DFT results

Compound  System  Functional  Remark  Fermi-referenced Mo 3d5/2 XPS binding energy calibrated to a single measured peak [eV]  Mo 3d5/2 chemical shift referenced to the substrate's own Mo 3d5/2 line [eV]  Initial-state component of the Mo 3d5/2 binding energy shift with respect to the substrate line [eV]  Mo 3d5/2 core-level shift from the substrate line (final-state part only) [eV]
Mo(110) surface with a 1/2 ML (2×1) oxygen overlayer in threefold sites  surface Mo atom (bonded to O and 10 Mo, and to 2 O of the adsorbate; 1.1 Å below the adsorbate-free surface's top heavy atom; Mo-O 2.23 Å, Mo-Mo 2.60 to 3.22 Å, Mo-adsorbate O 2.13 to 2.23 Å) beside reacted hexafluoroacetylacetone (enol) (split into C5HF6O2 (on Mo) and H (on O)), adsorbate coverage of 0.89 per nm²  r²SCAN ΔSCF on r²SCAN+rVV10 geometries  its lab check passed, but had no case like this; other products may be lower  228.29  0.39  0.56  -0.17